AuMnLa2N (P4/mmm, tetragonal), neutral missing La atom (v_La), simulation box of 30 atoms / PBEsol+DMFT / largest screened d-shell local moment in the paramagnetic phase 3.721 Bohr magnetons / largest equal-time local magnetic moment of any d shell 3.858 Bohr magnetons
Bi2In2CuAg (110) surface (F222, orthorhombic), d_slab = 9.7 Å / PBEsol / work function φ 4.19 eV
Cu3Au4 (100) surface (I4/mmm, tetragonal), d_slab = 5.8 Å / PET-OMat-S (machine-learned potential) / E_surf 1.03 J/m2
A15 niobium-germanium (Pm-3n, cubic), Sc replacing Ge (Sc_Ge), dopant: Sc, 6.25% / HSEsol / density of electronic states g(E) within roughly 0.4 eV on either side of the Fermi level 0.780 states/eV per atom
AlAu (P6_3/mcm, hexagonal) / HSEsol / calculated band-gap energy 0.00 eV; vs experiment: AlAu (monoclinic B31, P21/m): band gap = 0 eV (metallic, no gap)
GaRuSr (101) surface (P4/nmm, tetragonal), d_slab = 3.8 Å / optB88-vdW / calculated band-gap energy 0.00 eV
Ca2SrO3 (10-10) surface (P-3m1, trigonal), d_slab = 12.0 Å / TPSS / ionisation energy 2.73 eV
BaRh2Zn (R-3m), (10-10) surface, 7.7 Å film / r²SCAN+SOC / calculated band-gap energy 0.00 eV
WMo3ReS10 (Cm) / r²SCAN+D3(BJ)-ATM / average volume per atom 18.2 Å³ per atom
CuMoTiZr (F-43m, cubic), Ta replacing Ti (Ta_Ti), sublattice concentration 1/8 / M06-SX / density of electronic states g(E) within roughly 0.4 eV on either side of the Fermi level 0.535 states/eV per atom
RaS2 (010) surface (C2/c, monoclinic), d_slab = 9.6 Å / PBEsol / ionisation energy 4.31 eV
copper chromium disulfide (R3m, rhombohedral) / SevenNet-l3i5 (machine-learned potential) / ΔE_f -0.54 eV atom⁻¹